Computed values

According to r2SCAN+rVV10, a vacuum-separated Hf0.5Zr0.5O2 (110) slab containing 8 cation planes and constructed from the non-centrosymmetric orthorhombic structure (space group Pca2_1) (polar direction c, Hf/Zr/Hf/Zr plane sequence, each surface loses 1 O and gains as many NH per 37 Å² cell) (remark: not checked against measurements) has a mean cation Bader charge in cation layer 1 (counted from the surface, mean of both faces) of 2.56 e, a mean cation Bader charge in cation layer 2 (counted from the surface, mean of both faces) of 2.64 e, a mean cation Bader charge in cation layer 3 (counted from the surface, mean of both faces) of 2.67 e and a mean cation Bader charge in cation layer 4 (counted from the surface, mean of both faces) of 2.67 e. At the r2SCAN+rVV10 level, a vacuum-separated HfO2 (010) slab containing 4 cation planes and constructed from the non-centrosymmetric orthorhombic structure (space group Pca2_1) (unpassivated film, lattice optimized in the film plane, pre-relaxation areas, c is the polar axis) (remark: not checked against measurements) shows a mean cation Bader charge in cation layer 1 (counted from the surface, mean of both faces) of 2.57 e and a mean cation Bader charge in cation layer 2 (counted from the surface, mean of both faces) of 2.65 e. According to r2SCAN+rVV10, an isolated slab with 6 metal-atom layers built from bulk P21/c ZrO2 in the (001) orientation (HCl adsorbed on both faces, 2 per 27 Å² on each) (remark: not checked against measurements) has a mean cation Bader charge in cation layer 1 (counted from the surface, mean of both faces) of 2.64 e, a mean cation Bader charge in cation layer 2 (counted from the surface, mean of both faces) of 2.67 e and a mean cation Bader charge in cation layer 3 (counted from the surface, mean of both faces) of 2.67 e.